DFT results

- the reaction H2O2* → OOH* + H* on Rh(111) precovered with 1.9 acac per nm², 1.57 nm² cell, acac: acetylacetonate: harmonic transition-state theory on r²SCAN+rVV10//rev-vdW-DF2 (remark: the same calculation in rev-vdW-DF2 missed its lab check on clean surfaces' barriers; any barrier to entering the layer is left out; only an estimate, as no saddle converged; the slab's lower magnetic state isn't used; may be too fast, as any rise to the separated fragments isn't counted; a reactant or product has no intact minimum; further bonds break past the saddle) log10 of the reaction probability per collision from the gas (300 °C, if the layer doesn't block it) 0.0